Within r²SCAN, the complex formed by the O self-interstitial and a Sn atom occupying a Hf lattice site in monoclinic HfO$_2$ (charge +1, C1 symmetry, atom: the defect's O, with 1 O and 2 Hf as neighbours) is found to have a single-atom (Einstein) wavenumber (stiffest axis, with all other atoms held) of 654 cm-1, a single-atom (Einstein) wavenumber (middle axis, with all other atoms held) of 504 cm-1 and a single-atom (Einstein) wavenumber (softest axis, with all other atoms held) of 310 cm-1.